{"compound": "freestanding (-111)-oriented monoclinic ZrO2 (P21/c) thin film with a thickness of 5 cation layers", "system": "+3% in-plane biaxial strain, unpassivated", "method": "r²SCAN+rVV10", "remark": "not checked against measurements", "interlayer spacing between cation layers 1 and 2 (numbered from the surface, averaged over both faces) [Å]": 3.105, "interlayer spacing between cation layers 2 and 3 (numbered from the surface, averaged over both faces) [Å]": 3.092}
{"compound": "anatase TiO2 with 1 Ta for Ti and 1 N for O in 8 formula units", "system": "lowest arrangement found, stress-free, space group Cm, the ideal anatase cell's axes a ≤ b, single domain at 0 K and fixed strain", "method": "LDA", "remark": "the same calculation in r2SCAN+rVV10 missed its lab check", "mean zero-frequency dielectric permittivity ε(0)": 45.4, "a-axis static dielectric constant": 50.3, "static relative permittivity along the b axis": 59.5, "static dielectric constant along c": 26.3}
{"compound": "the asymmetric 45.0° grain boundary (4 -4 1)/(-1 -14 10) (Σ99) in fcc Cu", "method": "LAK + Landauer transport", "remark": "the same calculation in r2SCAN missed its lab check; a form of nearly equal energy has another resistance", "resistance–area product (RA) [fΩ m²]": 0.215, "mean electron reflectance [%]": 20.0, "Landauer conductance divided by cross-sectional area [×10¹⁵ S/m²]": 0.9290}
{"compound": "amorphous HfO2 with 6.7 OH/nm²", "system": "(cyclopentadienyl)tris(dimethylamido)hafnium adsorbed on a full inhibitor layer of pivalic acid (bound by tBuCOOH + OH* → C5H9O2* + H2O; 3.3 per nm²), less one molecule per cell,, surface cell area 1.19 nm², p = 10 Pa", "method": "transition-state theory on r²SCAN+rVV10", "remark": "not checked against measurements; one patch of a glass that a learned potential made; with estimated vibrations", "log10 of the equilibrium fractional coverage by the intact molecule at 250 °C, ignoring reactions": -5.7}
{"compound": "monoclinic (P21/c) ZrO2 with Gd on 12.5% of the cation sites and compensating vacancies on 3.12% of the O sites", "system": "clamped to the polar phase's (111) plane at +2% biaxial strain, in its own lowest orientation, one quasi-random Zr28Gd4O62 cell", "method": "r²SCAN", "remark": "not checked against measurements", "pseudocubic lattice parameter, shortest axis [Å]": 5.064, "second-longest pseudocubic lattice parameter [Å]": 5.204, "longest cell edge in the pseudocubic setting [Å]": 5.375}
{"compound": "TiN(001)–amorphous Ta2O5–TiN(001) junction", "system": "model's 49 O atoms bonded to two Ta in the amorphous Ta2O5 in a stack", "method": "PBEsol on r²SCAN geometries", "remark": "atoms' shifts narrowly missed their lab check; one small model of the interface; the shift's zero is unsure by a few tenths of an eV", "mean O 1s initial-state CLS with respect to the average line position 3–5.5 Å from the metal in a-Ta2O5 [eV]": -0.07, "lowest oxygen 1s core-level binding-energy shift (initial state) from the average over the amorphous Ta2O5 region 3 to 5.5 Å from the metal [eV]": -0.57, "highest O 1s binding energy shift without final-state screening, with zero at the mean line in amorphous Ta2O5 at a distance of 3 to 5.5 Å from the metal [eV]": 0.50}
{"compound": "model of the native oxide film on cobalt, wurtzite CoO(0001) with bridging OH at a surface density of 5.7 nm⁻²", "system": "reaction Ru(EtCp)2 → C14H17Ru* + H* (by C-H scission; Ru(EtCp)2 = bis(ethylcyclopentadienyl)ruthenium) at a full inhibitor layer of butanethiol (bound by BuSH + OH* → C4H9S* + H2O; 5.7 per nm²), less one molecule per cell,, surface cell area 1.40 nm²", "method": "HSE06-D3(BJ)//r²SCAN+rVV10", "remark": "not checked against measurements; from a constrained structure, not a true saddle", "transition-state level, with the zero of energy at the separated reactants [eV]": 2.86, "activation energy from the adsorbed state [eV]": 3.44, "change in transition-state energy on inhibition, inhibited minus uninhibited, most favourable site on each surface [eV]": 2.71}
{"compound": "gas-phase oxidative addition Ir(EtCp) + H2O → IrH(EtCp)(OH)", "method": "ωB97X-D3(BJ)", "entropy of activation at 298 K and 1 bar relative to the separated reactants on the triplet path [J/(mol K)]": -155.8, "zero-point energy contribution to the activation enthalpy relative to the separated reactants on the triplet pathway [kJ/mol]": -2.0}
{"compound": "cubic Y2O3", "space_group": "Ia-3", "system": "N replacing O, most stable configuration of each charge state", "method": "HSE06", "remark": "not checked against measurements", "formation energy change ΔE_form at the VBM for defect charge -1 and a -1.5% hydrostatic change in cell volume [meV]": 57, "formation energy change ΔE_form at the VBM for defect charge -1 and a +1.5% hydrostatic change in cell volume [meV]": -56, "change in defect formation energy at -2% biaxial strain in the (001) plane, most favorable orientation, charge state -1, Fermi level at the VBM [meV]": 33, "change in defect formation energy at +2% biaxial strain in the (001) plane, most favorable orientation, charge state -1, Fermi level at the VBM [meV]": -145, "strain-induced shift in formation energy for the lowest-energy defect orientation, uniaxial stress along [110], -1% strain, q = -1, EF = E_VBM [meV]": -2, "strain-induced shift in formation energy for the lowest-energy defect orientation, uniaxial stress along [110], +1% strain, q = -1, EF = E_VBM [meV]": -35}
{"compound": "pair of neutral Nb and Rh atoms in vacuum", "system": "classical trajectories on the repulsive branch of the lowest potential curve found, Nb impinging on stationary Rh, laboratory impact energy", "method": "scalar-relativistic r²SCAN", "remark": "not checked against measurements", "nuclear stopping cross section per target atom at a projectile energy of 190 eV [eV Å²]": 420, "nuclear stopping cross section per target atom at a projectile energy of 571 eV [eV Å²]": 850, "nuclear stopping cross section per target atom at a projectile energy of 1903 eV [eV Å²]": 1670, "nuclear stopping cross section per target atom at a projectile energy of 5708 eV [eV Å²]": 2680}
{"compound": "the gas-phase reaction SiH2I2 → SiH2I + I", "method": "CCSD(T)//PBE0-D3(BJ)", "BDE_298 [kJ/mol]": 296.9}
{"compound": "low-density a-InGaZnO4 (ρ = 5.24 g/cm³)", "system": "nearest metal to an H on metal at an O vacancy holding one H (charge -1; with two electrons trapped on metals)", "method": "r²SCAN", "remark": "such values missed their lab check; a learned potential made the glass; some sites may ionize in a larger cell; most sites are probably less stable than at charge +1", "site-averaged magnitude of the ⁶⁷Zn NMR quadrupolar coupling C_Q (8 such Zn sites) [MHz]": 28.4, "smallest absolute ⁶⁷Zn NQCC (C_Q) of 8 sites with Zn in that position [MHz]": 15.7, "largest absolute ⁶⁷Zn NQCC (C_Q) of 8 sites with Zn in that position [MHz]": 51.8, "standard deviation (1σ) of the magnitude of the ⁶⁷Zn quadrupolar coupling constant C_Q over 8 Zn sites [MHz]": 12.7}
{"compound": "3C-SiC", "space_group": "F-43m", "system": "Fe replacing C, +1 charge state, spin 1/2, Fe relaxed to an interstitial-like position next to its vacated site, excluding scattering by free carriers", "method": "PBEsol (partly with r²SCAN force constants) + T-matrix and Boltzmann transport", "remark": "the same calculation in r2SCAN missed its lab check on dopants that give free carriers; the defect's scattering is probably a little low; leaves out scattering by the defect's spin or reorientation; may not be converged in the phonon mesh; from a small supercell, whose images affect the defect strongly; rough, as it relaxed to another structure than r2SCAN's; that move may be an artifact of one k-point; sensitive to a small gap between the defect's levels", "critical defect concentration for a 10% drop in κL at 300 K [per cm³]": 1.7e+18, "critical defect concentration for a 50% drop in κL at 300 K [per cm³]": 2.9e+19}
{"compound": "the reaction MoH2(EtCp)2* → MoH2(cyclo[C(CH2CH2)CHCHCHCH])(EtCp)* + H* on Mo(110)", "method": "rev-vdW-DF2", "remark": "it probably has a faster way to split", "C-H bond length in the transition state (breaking bond) [Å]": 1.54, "magnitude of the imaginary frequency at the transition state in the rigid-slab approximation [1/cm]": 1079, "q_Bader(ads) at the TS [e]": -1.84, "ZPE(TS) − ZPE(reactant state) [eV]": -0.18}
{"compound": "the gas-phase dissociation TiCpH3 → TiCpH2 + H", "method": "PBE0-D3(BJ)//ωB97X-D3(BJ)", "remark": "not checked against measurements", "bond dissociation energy (BDE) at 0 K [eV]": 2.25}
{"compound": "CH2NH* on Si-terminated Mo3Si(110)", "method": "r²SCAN+rVV10//rev-vdW-DF2", "remark": "the same calculation in rev-vdW-DF2 missed its lab check", "adsorption energy, with more negative values meaning stronger binding [eV]": -1.78, "formation energy E_f with respect to gaseous CH4, NH3 and H2 [eV]": 0.91}